Computed values

SrLaAg$_{10}$ (space group Pmmm), gold on the silver site (AuAg) (site 2 of 5), substitution level 1/20 by r²SCAN => near-Fermi-level density of states (DOS, window half-width ≈ 0.4 eV) 0.476 states/eV per atom
In$_{7}$As$_{3}$Sb$_{4}$ (space group R3m), tin on the antimony site (SnSb) (site 4 of 4), x_Sn = 25% by HSE => calculated E$_{LUMO}$ − E$_{HOMO}$ 0.000 eV
Bi$_{4}$SnSiO$_{10}$ (space group Cm) by AM05 => directional harmonic mean hole mass ⟨1/m$_{h}$*⟩⁻¹ 1.389 mₑ
MgHgZnTe$_{3}$(010) surface (space group Cm), 6.7 Å thick film by r2SCAN+D4 => surface energy 0.37 J/m2
Hf$_{2}$Ge (space group I4/mcm), lanthanum on the hafnium site (LaHf), substitution level 1/16 by WC => near-Fermi-level density of states (DOS, window half-width ≈ 0.4 eV) 0.528 states/eV per atom
Ag6Te2Se6BrCl (space group R3m) by DFT-LDA (remark: doubtful: it includes the strain energy of another functional's geometry) => ΔH$_{mix}$ relative to Ag$_{3}$TeSe$_{3}$Br (R3m) and Ag$_{3}$TeSe$_{3}$Cl (R3m) -0.288 meV/atom
Pt3Ni2Au (space group P4/mmm), (110) surface, 3.9 Å film by DFT-LDA (remark: doubtful: it includes the strain energy of another functional's geometry) => surface energy 2.61 J/m2
VW$_{2}$MoSi$_{8}$ (space group P4/mmm), germanium on the silicon site (Ge$_\text{Si}$) (next to 5 Si, 4 V and 1 W), substitution level 1/32 by r²SCAN => lattice parameter a 3.190 Å, lattice parameter c 15.62 Å, doped-site bond distance d$_{avg}$, averaged over the 10 nearest neighbours 2.610 Å, volumetric strain based on volume per atom 0.406 %
NbVSb$_{4}$ (space group Cm), tungsten on the niobium site (W$_\text{Nb}$), substitution level 1/6 by r2SCAN+SOC => near-Fermi-level density of states (DOS, window half-width ≈ 0.4 eV) 0.344 states/eV per atom
ordered Cd$_{0.5}$Zn$_{0.5}$O(100) surface (space group Pna2$_{1}$), 8.8 Å thick film by r2SCAN+rVV10 => electron affinity (EA) 4.86 eV
VCr(111) surface (space group Fd-3m), 6.6 Å thick film by HSE => electron work function 4.26 eV
HfTa$_{2}$C$_{2}$(010) surface (space group Immm), 6.5 Å thick film by r²SCAN => electron work function 3.69 eV
Ba$_{4}$Si$_{2}$Te$_{5}$S$_{3}$ (space group P1) by r²SCAN => directional harmonic mean hole mass ⟨1/m$_{h}$*⟩⁻¹ 1.173 mₑ, ΔH$_{mix}$ relative to Ba$_{2}$SiS$_{4}$ (Ama2) and Ba$_{2}$SiTe$_{4}$ (Ama2) -18.77 meV/atom
Mn2FeSi (space group I4/mmm) by r²SCAN => near-Fermi-level density of states (DOS, window half-width ≈ 0.4 eV) 0.753 states/eV per atom, degree of spin polarisation around E$_{F}$ -11.18 %, maximum atom-resolved spin moment 3.176 μB
SrRh$_{6}$Ge$_{3}$Si (space group P-6m2), neutral germanium-on-rhodium antisite defect (GeRh) (12-fold site), relative to the pure elements, supercell of 33 atoms by GGA-PBEsol => formation energy E$_{f}$ 1.23 eV
full-Heusler TiMn$_{2}$Al(110) surface, 10.4 Å thick film by r²SCAN (remark: doubtful) => electron work function 4.27 eV
MgLa$_{2}$Sn$_{8}$ (space group Cmmm), germanium on the tin site (GeSn) (site 2 of 3), substitution level 1/24 by AM05 => near-Fermi-level density of states (DOS, window half-width ≈ 0.4 eV) 0.527 states/eV per atom
Ti$_{2}$AgAl$_{3}$ (space group P3m1), neutral titanium-on-silver antisite defect (TiAg), 24-atom host supercell by GGA-PBEsol => near-Fermi-level density of states (DOS, window half-width ≈ 0.4 eV) 0.782 states/eV per atom
Mo3ReS6Te2 (space group Pmm2), Cl substituting for S (site 2 of 3), 16.7% Cl by r2SCAN+rVV10 => near-Fermi-level density of states (DOS, window half-width ≈ 0.4 eV) 0.239 states/eV per atom
TiNbW2N4 (space group Pmm2), neutral W vacancy (site 2 of 2), 32-atom cell, from the pure elements by r²SCAN => formation energy E$_{f}$ -1.40 eV
YbNiAl (space group P31m), Sc substituting for Yb, 1 in 9 by GAM => near-Fermi-level density of states (DOS, window half-width ≈ 0.4 eV) 0.624 states/eV per atom
ZrNiCuAl (space group P-6m2), (11-20) surface, 8.3 Å film by HSE => calculated band gap E$_{g}$ 0.00 eV
MnIr$_{3}$Al$_{2}$(10-10) surface (space group P-3m1), 3.7 Å thick film by PBEsol+DMFT => maximum PM-phase persistent d-shell moment 3.567 μB, highest instantaneous on-site magnetic moment of the d electrons 3.738 μB
lead diselenide (space group I4/mcm), lutetium on the lead site (LuPb), substitution level 1/8 by AM05 (remark: doubtful) => substitution energy -2.77 eV